First-principles data

compound & system & functional & remark & result \\
\hline
clean Cu(111) & reaction AlH3(NMe3) → AlH3* + NMe3* (AlH3(NMe3) = trihydrido(trimethylamine)aluminium) at a full inhibitor layer of aniline (bound by aniline → C6H6N* + ½ H2; 5.4 per nm²), cell footprint 1.48 nm², gas pressure set to 10 Pa & transition-state theory on rev-vdW-DF2//r2SCAN+rVV10 & not checked against measurements; a surface atom is drawn up, over an unknown barrier; an inhibitor lifts off the surface, over an unknown barrier; from a constrained structure, not a true saddle; includes a rearrangement of the surface; other bonds change too; with estimated vibrations & activation energy for reaction out of the adsorbed state from the Arrhenius equation at 250 °C 2.23 eV; common logarithm of the forward reaction rate coefficient (per second, from the adsorbed state) at 250 °C -9.2; log10 of the reactive sticking coefficient at 250 °C -23.7 \\
monoclinic HfO$_{2}$(001) after amination to coverages of 3.8 nm⁻² bridging NH$_{2}$ and 3.8 nm⁻² bridging OH & reaction Mo(CO)6 → Mo(CO)5* + CO, cell footprint 1.06 nm², gas pressure set to 10 Pa & transition-state theory on HSE06-D3(BJ)//r2SCAN+rVV10 & r2SCAN+rVV10 missed its lab check on sticking probabilities; the slab has a lower form & activation energy for reaction out of the adsorbed state from the Arrhenius equation at 250 °C 1.32 eV; common logarithm of the forward reaction rate coefficient (per second, from the adsorbed state) at 250 °C 0.3; base-10 logarithm of the reverse rate coefficient in s⁻¹ at 250 °C 7.8; log10 of the reactive sticking coefficient at 250 °C -10.4 \\
bare TiN(100) & reaction Ru(tmm)(CO)3 → Ru(tmm)(CO)2* + CO* (Ru(tmm)(CO)3 = tricarbonyl(trimethylenemethane)ruthenium) at a full inhibitor layer of benzoic acid (bound by PhCOOH → C7H5O2* + ½ H2; 5.6 per nm²), less one molecule per cell,, 1.78 nm² cell, gas at 10 Pa & transition-state theory on rev-vdW-DF2//r2SCAN+rVV10 & not checked against measurements; from a constrained structure, not a true saddle; other bonds change too; with estimated vibrations & activation energy for reaction out of the adsorbed state from the Arrhenius equation at 250 °C 4.31 eV; common logarithm of the forward reaction rate coefficient (per second, from the adsorbed state) at 250 °C -30.3; log10 of the reactive sticking coefficient at 250 °C -45.7 \\
clean Co(0001) & reaction [C4H9O3P]H* + Hf(NMe2)4 → [C4H9O3P]Hf(NMe2)3* + HNMe2 (Hf(NMe2)4 = tetrakis(dimethylamido)hafnium) at a full inhibitor layer of butylphosphonic acid (bound by BuPO3H2 → PC4H10O3* + ½ H2; 5.4 per nm²), cell footprint 1.47 nm², gas pressure set to 10 Pa & transition-state theory on optB88-vdW//r2SCAN+rVV10 & not checked against measurements; a structure isn't fully relaxed; from a constrained structure, not a true saddle; with estimated vibrations & activation energy for reaction out of the adsorbed state from the Arrhenius equation at 250 °C 4.62 eV; common logarithm of the forward reaction rate coefficient (per second, from the adsorbed state) at 250 °C -34.6; log10 of the reactive sticking coefficient at 250 °C -47.3 \\
clean W(110) & reaction [C4H9S]* + WF6 → F* + [C4H9S]WF5* at a full inhibitor layer of butanethiol (bound by BuSH → C4H9S* + ½ H2; 6.1 per nm²), cell footprint 1.48 nm², gas pressure set to 10 Pa & transition-state theory on r2SCAN+rVV10 & not checked against measurements; a higher saddle may lie on the way; an inhibitor lifts off the surface, over an unknown barrier; from a constrained structure, not a true saddle; includes a rearrangement of the surface; the adsorbed precursor is ionized, so this holds only at about one per cell; the top may be a constrained point on the way into the layer; with estimated vibrations & activation energy for reaction out of the adsorbed state from the Arrhenius equation at 400 °C 1.61 eV; log10 of the prefactor of the reaction from the adsorbed state in s⁻¹ at 400 °C 11.0; common logarithm of the forward reaction rate coefficient (per second, from the adsorbed state) at 400 °C -1.0; lg(r$_{f}$ / s⁻¹) per site, reverse reaction excluded, T = 400 °C -6.7 \\
clean Ru(0001) & reaction Hf(NMe2)4 → C8H23HfN4* + H* (by C-H scission; Hf(NMe2)4 = tetrakis(dimethylamido)hafnium) at a full inhibitor layer of benzenethiol (bound by PhSH → C6H5S* + ½ H2; 1.9 per nm²), cell footprint 1.57 nm², gas pressure set to 10 Pa & transition-state theory on r2SCAN+rVV10 & not checked against measurements; the inhibitors move aside, over an unknown barrier; with estimated vibrations & activation energy for reaction out of the adsorbed state from the Arrhenius equation at 250 °C 0.55 eV; log10 of the prefactor of the reaction from the adsorbed state in s⁻¹ at 250 °C 8.6; common logarithm of the forward reaction rate coefficient (per second, from the adsorbed state) at 250 °C 3.3; base-10 logarithm of the reverse rate coefficient in s⁻¹ at 250 °C 10.0; log10 of the reactive sticking coefficient at 250 °C -8.2 \\
amorphous SiO2 with 4.1 OH per nm², carrying the product of O-H* + CoCp2 → O-Co(C5H5)* + CpH & reaction Co(C5H5)* + H2 → CoH* + CpH, 1.45 nm² cell, gas at 10 Pa & transition-state theory on rev-vdW-DF2//r2SCAN+rVV10 & not checked against measurements; a spin crossing wasn't calculated; one patch of a glass that a learned potential made; the precursor's own reaction is doubtful; the slab has a lower form & activation energy for reaction out of the adsorbed state from the Arrhenius equation at 250 °C 0.67 eV; common logarithm of the forward reaction rate coefficient (per second, from the adsorbed state) at 250 °C 5.7; base-10 logarithm of the reverse rate coefficient in s⁻¹ at 250 °C 12.5; lg(r$_{f}$ / s⁻¹) per site, reverse reaction excluded, T = 250 °C 2.6 \\
clean Mo(110) & reaction MoO2Br2 → MoO2Br* + Br* at a full inhibitor layer of butanethiol (bound by BuSH → C4H9S* + ½ H2; 5.9 per nm²), cell footprint 1.54 nm², gas pressure set to 10 Pa & transition-state theory on optB88-vdW//r2SCAN+rVV10 & not checked against measurements; from a constrained structure, not a true saddle; the adsorbed precursor is ionized, so this holds only at about one per cell; the inhibitors move aside, over an unknown barrier; the top may be a constrained point on the way into the layer; with estimated vibrations & activation energy for reaction out of the adsorbed state from the Arrhenius equation at 400 °C 2.16 eV; common logarithm of the forward reaction rate coefficient (per second, from the adsorbed state) at 400 °C -4.0 \\